First-principles data

compound, symmetry, case, functional, remark, result
gaseous CHF2Br, -, name: bromodifluoromethane, r²SCAN-D4//ωB97X-D3(BJ), this method's mean absolute error is over its lab check's limit, vertical ionization energy 11.30 eV
hexagonal ReBe2, P63/mmc, r2SCAN lattice parameters and atomic positions, DFT-HSE06, -, "product of bulk resistivity and electron mean free path for current along a, with constant mean free path 10.9 ×10⁻¹⁶ Ω m²; resistivity–mean free path product for transport along c, constant-λ approximation 7.50 ×10⁻¹⁶ Ω m²; product of bulk resistivity and electron mean free path ρ0λ (constant λ, conductivity averaged over directions) 9.47 ×10⁻¹⁶ Ω m²"
gaseous AlH(NiPr2)⁺, -, "singlet, cation of: (diisopropylamido)hydridoaluminium", ωB97X-D3(BJ), -, charge on the Al atom from Hirshfeld population analysis (HPA) 0.73 e; Hirshfeld atomic charge of the terminal H on the Al centre -0.07 e; Hirshfeld charge on the diisopropylamido ligand 0.34 e
bare Cu(111), -, "reaction Mo(MeCp)(CO)2(NO) → Mo(MeCp)(CO)(NO)* + CO* (Mo(MeCp)(CO)2(NO) = dicarbonyl(methylcyclopentadienyl)(nitrosyl)molybdenum), 0.88 nm² cell", RPBE//r²SCAN+rVV10, r2SCAN+rVV10 missed its lab check on barriers; a lower path may exist; the saddle may be that of another motion, activation barrier relative to the adsorbed state 0.11 eV; ETS relative to the separated reactants 1.30 eV
gas-phase ion-pair dissociation e⁻ + ReBr3 → ReBr2⁺ + Br⁻ + e⁻, -, -, B2GP-PLYP-D3(BJ)//ωB97X-D3(BJ), not checked against measurements, "Eth (thermochemical, 0 K) 8.19 eV"
the gas-phase reaction SnMe3(NEt2) → SnMe3 + NEt2, -, -, r²SCAN-D4//PBE0-D3(BJ), not checked against measurements, bond dissociation energy at 298 K (as an enthalpy) 233.3 kJ mol⁻¹
an isolated pair of neutral C and V atoms, -, "lowest electronic state found, positive if the V end is positive", scalar-relativistic r²SCAN, -, permanent dipole moment (PDM) at R = 0.1 Å 2.13 D; permanent dipole moment (PDM) at R = 0.125 Å 3.75 D; permanent dipole moment (PDM) at R = 0.15 Å 3.64 D; permanent dipole moment (PDM) at R = 0.2 Å 3.27 D; permanent dipole moment (PDM) at R = 0.25 Å 2.83 D; permanent dipole moment (PDM) at R = 0.3 Å 2.28 D
surface reaction SiOC(CH3)(CHC(CH3)(O))(ads) → acac(ads) + Si(ads) on Ir(211), -, acac: acetylacetonate, harmonic transition-state theory on rev-vdW-DF2, "this method missed its lab check on barriers; a much lower path may exist; an earlier saddle may be higher; no saddle, and the path may rise further", "log₁₀ of the forward rate constant kf (s⁻¹) at 200 °C -0.3; log₁₀ of the forward rate constant kf (s⁻¹) at 300 °C 2.1; log₁₀ of the forward rate constant kf (s⁻¹) at 400 °C 3.8; log10 kb (s⁻¹ per site, unit coverages) at 300 °C 2.7"
the gas-phase dissociative ionization e⁻ + Cr(CO)5 → Cr(CO)4⁺ + CO + 2 e⁻, -, -, PBE0-D3(BJ)//ωB97X-D3(BJ), a ground state's spin is unsure, "Eth (thermochemical, 0 K) 8.68 eV"
diamond cubic Si, -, "substitutional As, q = +1, defect density 1×10²⁰ cm⁻³, without phonon-carrier scattering", HSE06 (partly with r²SCAN force constants) + T-matrix and Boltzmann transport, the same calculation in r2SCAN missed its lab check on dopants that give free carriers, phonon thermal conductivity kph at room temperature for a Casimir length of 20 nm 14.7 W m-1 K-1; phonon thermal conductivity kph at room temperature for a Casimir length of 100 nm 30.7 W m-1 K-1; phonon thermal conductivity kph at room temperature for a Casimir length of 1000 nm 53.0 W m-1 K-1
rupture of the Zr–N bond of Zr(OH)3-NHZr(OH)3 (a molecular model of the oxidised surface of zirconium nitride) by the OH⁻ anion in water, -, "3 extra explicit H2O, [etchant] = 1 M, hydrolysis pathway", ωB97M-V/SMD//B3LYP-D4, "this method missed its lab check; includes the metal's uptake of water; the metal may hold too few waters; forms with a further bridge, which can be much lower, were left out", ΔE_elec of the reactant complex vs. separated reactants -247.7 kJ mol⁻¹; electronic energy of the exit-channel complex relative to the separated-reactant asymptote -271.5 kJ mol⁻¹
hexafluorobutadiene adsorbed on β-Si3N4(0001) with 6.0 F and 6.0 NH per nm², -, "molecular adsorption, coverage 0.67 nm⁻²", r²SCAN+rVV10, -, minimum non-bonding separation of adsorbate F from surface H 2.35 Å; largest C-F bond length change upon adsorption 0.017 Å
gas-phase dissociative ionization e⁻ + InMe2(nPr) → InMe2 + nPr⁺ (rearranged) + 2 e⁻, -, -, ωB97M-V//ωB97X-D3(BJ), not checked against measurements, "Eth (thermochemical, 0 K) 9.64 eV"
"slab model of the orthorhombic Pca21 ZrO2 (001) surface (free-standing, 6 cation layers)", -, "polar axis [001], adsorbed species: OH⁻ (positive face) and H⁺ (negative face), 1 each per 27 Å²", r²SCAN+rVV10, "not checked against measurements; rough, as the bare film leaves this phase", "ΔE_rxn per pair of charges added to the faces (clean-slab reference, H2O consumed, exothermic if negative) -1.579 eV"
interstitial Cl in amorphous InGaZnO4 (cooled at 3 K/ps), -, "charge -1, as a chloride ion, with Cl bonded to Zn at 2.41 Å, In at 2.58 Å", DFT-r2SCAN, a learned potential made the glass, "highest local vibrational mode frequency of the defect (harmonic, frozen host) 244 1/cm; q_Bader of that Cl -0.64 e"
elementary step Al(C2H5)2Br* + * → Al(C2H5)Br* + C2H5* on Al-terminated Al3Ti(110), -, -, harmonic transition-state theory on r²SCAN+rVV10//rev-vdW-DF2, "the same calculation in rev-vdW-DF2 missed its lab check on barriers; no saddle, as the path falls straight to the products; a reactant or product has no intact minimum", "log10 kb (s⁻¹ per site, unit coverages) at 300 °C 11.3"